Calculated properties

Formula, Case, Functional, Remark, Net Bader charge on the adsorbate's original atoms [e], Work function change on adsorption [eV]
Zn(C2H5)2 adsorbate on the bare Ru(0001) surface, "coverage 0.63 per nm², reacted: split into ZnC2H5 (on Ru) and C2H5 (on Ru), 1 Zn-C bond opened", r2SCAN+rVV10, -, -0.12, -0.37
adsorbed GeI4 on bare Cu(111), "coverage 1.14 per nm², reacted: split into GeI (on Cu) and 3 × I (on Cu), 3 Ge-I bonds opened", r2SCAN+rVV10, -, -0.93, -0.26
adsorbed SiH2Cl2 on bare Rh(111), "coverage 1.01 per nm², reacted: split into SiCl2 (on Rh) and 2 × H (on Rh), 2 Si-H bonds opened", r2SCAN+rVV10, -, 0.32, 0.04
"Br2 adsorbed on bare cubic TaN(100), distorted", "coverage 0.65 per nm², reacted: split into 2 × Br (on Ta), 1 Br-Br bond opened", r2SCAN+rVV10, "the thin slab distorts; the surface is metastable, as it has a lower form", -1.24, 0.85